Computed values

When an O vacancy near the a-Al2O3/ZnO(11-20) interface (2.4 Å deep in ZnO, measured from interface 2, 4-fold coordinated by Zn) is calculated with r2SCAN meta-GGA (remark: one site in one model; a metastable level in HSE06; not converged with the cell's size; the same calculation in HSE06 missed its lab check), the defect transition level (+2/+1) above E_V of ZnO is 1.19 eV and the defect transition level (+1/0) above E_V of ZnO is 0.80 eV.